DFT results

HSE06, on the structure from r2SCAN, of the electrons alone, at long wavelengths run on Ag2O3 [Fdd2] finished: HSE06 refractive index = 2.960, birefringence at the HSE06 level = 0.829
HSE06, on the structure from r2SCANh, of the electrons alone, at long wavelengths run on AgZn2BO4 [I-42m] finished: HSE06 refractive index = 1.978, birefringence at the HSE06 level = 0.040
HSE06, on the structure from r2SCANh, of the electrons alone, at long wavelengths run on LiNb2O5 [Cmcm] finished: HSE06 refractive index = 3.684, birefringence at the HSE06 level = 2.935
HSE06, on the structure from r2SCAN+U, of the electrons alone, at long wavelengths run on SrLaNiRuO6 [Pc] finished: HSE06 refractive index = 2.370, birefringence at the HSE06 level = 0.018
HSE06, on the structure from r2SCAN, of the electrons alone, at long wavelengths run on ABW-type RbAlSiO4 finished: HSE06 refractive index = 1.530, birefringence at the HSE06 level = 0.006 [experimental value: refractive index = 1.53 (at 589 nm, in the basal plane)]
HSE06, on the structure from r2SCAN, of the electrons alone, at long wavelengths run on benitoite-type BaSi4O9 finished: HSE06 refractive index = 1.643, birefringence at the HSE06 level = 0.023
HSE06, on the structure from r2SCANh, of the electrons alone, at long wavelengths run on Sc3GaO6 [R-3] finished: HSE06 refractive index = 1.970, birefringence at the HSE06 level = 0.017
HSE06, on the structure from r2SCANh, of the electrons alone, at long wavelengths run on SnWO4 (tin tungstate) [Pnna] finished: HSE06 refractive index = 2.410, birefringence at the HSE06 level = 0.222
HSE06, on the structure from r2SCAN+U, of the electrons alone, at long wavelengths run on FeV2O6 [C2/c] finished: HSE06 refractive index = 2.074, birefringence at the HSE06 level = 0.051